First-principles data

* PdAu4Ag3 (I4/mmm), biaxial ε_∥ = +1.2%, (001) plane: r2SCAN meta-GGA electronic density of states near the Fermi level (within about 0.2 eV) 0.284 states/eV per atom, strain energy 1.046 meV/atom, avg. in-plane stress (+ = tension) 0.767 GPa
* Co3Pt4Cu (P4/mmm): HSE06 hybrid DFT electronic density of states near the Fermi level (within about 0.2 eV) 0.351 states/eV per atom, degree of spin polarisation around E_F -33.34 %, polycrystalline shear modulus in the Voigt-Reuss-Hill approximation 62.21 GPa, E_VRH 167.5 GPa, single-crystal elastic constant C11 301.6 GPa, single-crystal elastic constant C12 76.20 GPa
* V3Ru2 (P4/mmm): r2SCAN meta-GGA electronic density of states near the Fermi level (within about 0.2 eV) 1.060 states/eV per atom
* Zr3Rh (Pm-3n), lattice fixed to that of Nb3Rh: HSE06 hybrid DFT electronic density of states near the Fermi level (within about 0.2 eV) 0.642 states/eV per atom
* In2Zn5 (R-3m), on the lattice of In2Si5: DFT (PBEsol) (remark: doubtful) electronic density of states near the Fermi level (within about 0.2 eV) 0.328 states/eV per atom
* SnPo (F-43m): DFT-LDA electronic density of states near the Fermi level (within about 0.2 eV) 0.354 states/eV per atom, average electron speed at the Fermi level 4.636 10⁵ m/s, single-crystal elastic constant C11 26.29 GPa, single-crystal elastic constant C12 30.35 GPa, single-crystal elastic constant C44 -11.58 GPa
* Ni4AgGa (Cmmm): LDA (VWN) electronic density of states near the Fermi level (within about 0.2 eV) 1.234 states/eV per atom
* barium hexafluoroiridate(IV) (R-3m), uniaxially strained by -1.5% along [11-20]: r2SCAN meta-GGA electronic density of states near the Fermi level (within about 0.2 eV) 0.701 states/eV per atom, degree of spin polarisation around E_F -99.96 %, largest local spin magnetic moment μ_spin 0.721 μB, uniaxial stress (tension positive) -0.784 GPa
* RhCu (P3m1), under 2 GPa pressure: DFT-LDA electronic density of states near the Fermi level (within about 0.2 eV) 1.058 states/eV per atom, average electron speed at the Fermi level 3.360 10⁵ m/s
* Zr3SSe3Te2 (P3m1), biaxial ε_∥ = +1.2%, (0001) plane: vdW-DF-cx electronic density of states near the Fermi level (within about 0.2 eV) 0.241 states/eV per atom, strain energy 2.095 meV/atom, avg. in-plane stress (+ = tension) 1.264 GPa
* AlAsS2 (P2/c), under 1.5 GPa pressure: HSE06 hybrid DFT electronic density of states near the Fermi level (within about 0.2 eV) 0.115 states/eV per atom
* Ni2W2Si3Ge (P4mm), +1.5% shear strain between [100] and [001]: r2SCAN+SOC electronic density of states near the Fermi level (within about 0.2 eV) 0.683 states/eV per atom
* Zr5Si4 (R-3m), +2.25% biaxial strain in the (0001) plane: DFT (PBEsol) electronic density of states near the Fermi level (within about 0.2 eV) 0.388 states/eV per atom, avg. in-plane stress (+ = tension) 1.537 GPa
* TiNiAl4 (F222): r2SCAN meta-GGA electronic density of states near the Fermi level (within about 0.2 eV) 0.720 states/eV per atom
* Ca2PdAu3In2 (P3m1), biaxial ε_∥ = -1%, (0001) plane: r2SCAN meta-GGA electronic density of states near the Fermi level (within about 0.2 eV) 0.456 states/eV per atom, strain energy 2.021 meV/atom, avg. in-plane stress (+ = tension) -1.617 GPa
* ordered TaW0.8Mo0.2 (P4/mmm), +3% strain along the [110] axis, no transverse cell relaxation: HSE06 hybrid DFT electronic density of states near the Fermi level (within about 0.2 eV) 0.626 states/eV per atom, strain energy 15.73 meV/atom, uniaxial stress (tension positive) 9.518 GPa
* Ni2Cu7 (P-31m): BLYP electronic density of states near the Fermi level (within about 0.2 eV) 0.491 states/eV per atom
* Ta2Co (I4/mcm), uniaxially strained by -1.6% along [001]: r2SCAN meta-GGA (remark: doubtful: the average over energy may be far from the value at the Fermi level itself, and can even change the other way) electronic density of states near the Fermi level (within about 0.2 eV) 0.809 states/eV per atom
* La2Cu2AlGa5 (Amm2), uniaxially strained by +1.2% along [001]: HISS+SOC electronic density of states near the Fermi level (within about 0.2 eV) 0.272 states/eV per atom
* Ru2PtNiAl4 (P4mm): LAK electronic density of states near the Fermi level (within about 0.2 eV) 0.355 states/eV per atom
* Sr2AuAl (R3m), lattice fixed to that of Sr2RhAl: vdW-DF-cx electronic density of states near the Fermi level (within about 0.2 eV) 0.955 states/eV per atom, average electron speed at the Fermi level 3.554 10⁵ m/s
* NiAg5In4 (C2/m), biaxial ε_∥ = +2.4%, (001) plane: optB88-vdW electronic density of states near the Fermi level (within about 0.2 eV) 0.448 states/eV per atom
* Zn2InP2 (I4/mmm): r2SCAN meta-GGA electronic density of states near the Fermi level (within about 0.2 eV) 0.366 states/eV per atom
* FeCo2S4 (C2/m): r2SCAN meta-GGA (remark: doubtful: it relaxed to a cell whose proportions differ from the given one's by over 8%) electronic density of states near the Fermi level (within about 0.2 eV) 0.443 states/eV per atom, degree of spin polarisation around E_F -38.28 %, polycrystalline shear modulus in the Voigt-Reuss-Hill approximation 54.94 GPa, E_VRH 125.3 GPa, largest local spin magnetic moment μ_spin 3.075 μB, VRH Poisson's ratio 0.140
* Hg2AlBi5 (Cm), lattice fixed to that of Hg2InBi5: DFT (PBEsol) electronic density of states near the Fermi level (within about 0.2 eV) 0.477 states/eV per atom
* Pt2Cu3Al5 (P4/mmm), +3.6% strain along the [110] axis, no transverse cell relaxation: HSE06 hybrid DFT electronic density of states near the Fermi level (within about 0.2 eV) 0.211 states/eV per atom
* molybdenum mononitride (P63/mmc), uniaxially strained by +1.6% along [1-100]: DFT (PBEsol) electronic density of states near the Fermi level (within about 0.2 eV) 0.385 states/eV per atom, strain energy 4.143 meV/atom, uniaxial stress (tension positive) 8.388 GPa
* BaMgGa4 (P6/mmm): DFT-LDA electronic density of states near the Fermi level (within about 0.2 eV) 0.488 states/eV per atom
* Nb2TiN3 (Immm): DFT (PBEsol) electronic density of states near the Fermi level (within about 0.2 eV) 0.436 states/eV per atom
* ordered Sn0.5Ge0.125Si0.375 (P3m1), under 1 GPa pressure: HSE06 hybrid DFT electronic density of states near the Fermi level (within about 0.2 eV) 0.152 states/eV per atom
* Nb2Mo2CN3 (P3m1), -1.2% uniaxial strain along [0001]: r2SCAN+rVV10 electronic density of states near the Fermi level (within about 0.2 eV) 0.385 states/eV per atom
* copper germanide (Pm-3m): PBEsol+SOC electronic density of states near the Fermi level (within about 0.2 eV) 0.311 states/eV per atom